Compound & Space group & Method & Result \\
\hline
orthorhombic Ba₄Mn₃O₉ & Imm2 & r2SCAN & volumetric mass density 6.03 g/cm3; formation energy with respect to competing phases 31 meV/atom; cohesive energy (E_coh) 5.32 eV/atom \\
hexagonal NpOF₂ & P6₃mc & r²SCAN+rVV10 & volumetric mass density 10.17 g/cm3; cohesive energy (E_coh) 6.24 eV/atom \\
BiCl3 & Pnma & r²SCAN+D4 & net magnetic moment μ 0.00 Bohr magnetons per atom \\
trigonal Zr₂OSe₃ & P3̄m1 & r²SCAN+rVV10 & formation enthalpy -2.09 eV/atom \\